Simulation summary

With DD-RSH-CAM, we obtain for Na replacing Al in ordered Ga0.5Al0.5Sb (P-4m2) (alloy with an ordered atomic arrangement) (remark: a further charge may be stable) a most positive stable charge state of 0.00 e and a lowest stable charge state of -2 e. With r2SCAN with HSE06 band edges, we obtain for Au replacing In in ordered In0.25Al0.75As (P-43m) (alloy with an ordered atomic arrangement) (remark: a lower state may be missing) a most positive stable charge state of 1 e. With DD-RSH-CAM, we obtain for Si on Bi's site in Aurivillius-phase SrBi2Ta2O9 (Cmc21) (remark: this method missed its lab check) a most positive stable charge state of 1 e and a lowest stable charge state of 0.00 e. With HSE06, we obtain for Be replacing Sb in rhombohedral Sb2Te3 (R-3m) (remark: this method missed its lab check) a most positive stable charge state of 0.00 e and a lowest stable charge state of -1 e. With r2SCAN+rVV10 with HSE06 band edges, we obtain for C replacing Sb in ordered AlSb0.5As0.5 (P-4m2) (alloy with an ordered atomic arrangement) (remark: this method missed its lab check) a most positive stable charge state of 0.00 e and a lowest stable charge state of -1 e. Calculations on Ru at an interstitial site in Al7BN8 (Cm) (alloy with an ordered atomic arrangement) with HSE06 (remark: a lower state may be missing; this method missed its lab check) yield a most positive stable charge state of 3 e. Calculations on Ru at an interstitial site in rhombohedral BaTiO3 with HSE06 (remark: a lower state may be missing; a further charge may be stable; a charge may not be stable; the carriers may be the host's own; this method missed its lab check) yield a most positive stable charge state of 6 e. With r2SCAN with HSE06 band edges, we obtain for interstitial Cu in Ga3AlP4 (P-43m) (an ordered alloy) (remark: a lower state may be missing) a most positive stable charge state of 1 e and a lowest stable charge state of 0.00 e. Calculations on Ge replacing Se in zinc-blende ZnSe (F-43m) with DD-RSH-CAM (remark: a further charge may be stable) yield a most positive stable charge state of 4 e. With r2SCAN with HSE06 band edges, we obtain for Ca replacing Al in ordered Sc0.125Al0.875N (Cm) (ordered compound, not a random alloy, Wyckoff site 2a, 4 × N at d_avg = 1.91 Å) (remark: a further charge may be stable; this method missed its lab check) a most positive stable charge state of 0.00 e and a lowest stable charge state of -1 e. Calculations on Ru at an interstitial site in C-type Dy2O3 with HSE06 (remark: a lower state may be missing; this method missed its lab check) yield a most positive stable charge state of 4 e and a lowest stable charge state of -2 e. Calculations on Si replacing Te in ordered Mg0.75Cd0.25Te (P-43m) (alloy with an ordered atomic arrangement) with DD-RSH-CAM (remark: a further charge may be stable) yield a most positive stable charge state of 4 e and a lowest stable charge state of -2 e. Calculations on interstitial Li in 2H-MoSe2 (P63/mmc) with DD-RSH-CAM (remark: a lower state may be missing; this method missed its lab check) yield a most positive stable charge state of 1 e and a lowest stable charge state of 0.00 e. Calculations on Ga replacing Sb in stibnite Sb2S3 (substitutional on Wyckoff letter c (multiplicity 4), sulfur coordination number 5, mean neighbour distance 2.70 Å) with r2SCAN+rVV10 with HSE06 band edges (remark: a further charge may be stable; a charge may not be stable) yield a most positive stable charge state of 0.00 e. Calculations on Al replacing Si in zircon-type ZrSiO4 with HSE06 (remark: the carriers may be the host's own; a charge may not be stable; a further charge may be stable; not checked against measurements) yield a most positive stable charge state of 1 e. With r2SCAN with HSE06 band edges, we obtain for Li at an interstitial site in rhombohedral LaAlO3 (R-3c) (remark: a lower state may be missing; a further charge may be stable) a most positive stable charge state of 1 e and a lowest stable charge state of 0.00 e.